Calculated properties

When Mo(110) with adsorbed AlH<sub>2</sub> is calculated with rev-vdW-DF2 (remark: some starts fell apart, so it may be short-lived), the shortest Al-Mo distance (adsorbate Al, surface Mo) is 2.60 Å, the shortest H-Mo distance (adsorbate H, surface Mo) is 1.83 Å and the length of the longest Al-H bond within the adsorbed species is 1.80 Å.